Computed values

According to r2SCAN+rVV10, the reaction H* + Cl* → HCl(g) (recombinative desorption) at neighbouring atoms of two dimers in one row (Ge-H and Sn-Cl) on clean Ge(001)-(2×1) apart from the reaction site (2.56 nm² cell) has a ZPE correction to the reaction energy, with separated products as the final state of -0.05 eV.